formula  symmetry  case  method  remark  result
BaSr2AlO4F  I4/mcm  Cd substituting for Sr, 1 in 8  r²SCAN  -  substitution energy 4.44 eV
PdAuSb2  No. 164  -  MACE-MPA-0 (machine-learned potential)  -  energy of formation -0.26 eV/atom
InGa4AlSb6  Pm  Sn substituting for Al, 1 in 4  GGA-PBEsol  doubtful  substitution energy 0.53 eV
HfZr2TiS8  No. 1  Se_S center (site 8 of 8), site fraction 1/16  DD-r2SCANH  -  theoretical widest gap near the Fermi level 1.282 eV; theoretical gap between filled and empty levels 1.282 eV
CdZn2SeTe2  No. 119  (100) surface plane, 6.4 Å thin film  HSEsol  -  electron affinity 3.67 eV
o-silicon diphosphide  No. 62  sheet, 1-layer  EV93  -  electron affinity 3.74 eV
Ga5AlN6  C222  neutral N vacancy (next to 1 Al and 3 Ga), 24-atom cell, from the pure elements  LDA  doubtful: it includes the strain energy of another functional's geometry  defect formation energy 4.59 eV
Ra2SrPo3  P-3m1  (10-10) surface, 13.1 Å film  TM  doubtful: it includes the strain energy of another functional's geometry  surface energy 0.70 J/m2